r²SCAN predicts that a Si dangling bond (backed by three O) with added CH3 near the interface of SiO2 on Si(001) (a-SiO$_{2}$ side of interface 1, d = 3.1 Å) (remark: one site in one model; shallow levels aren't counted; a lower structure may be missing) has a thermodynamically stable charge state across the entire band gap of Si of 0.00 e.
r²SCAN gives oxygen vacancy (V_O) in the vicinity of the Si$_{4}$O$_{5}$N$_{2}$/Si(001) interface (interface 1, depth 0.6 Å into a-Si$_{4}$O$_{5}$N$_{2}$, 2 silicon neighbors) (remark: one site in one model; shallow levels aren't counted) a thermodynamically stable charge state across the entire band gap of Si of 0.00 e.
HISS gives a Si dangling bond (backed by two Si and one O) with added F near the interface of HfO2/SiO2 on Si(001) (0.6 Å into the Si from interface 1, the upper (001) face of Si against SiO2) (remark: one site in one model; shallow levels aren't counted; a lower structure may be missing) a thermodynamically stable charge state across the entire band gap of Si of 0.00 e.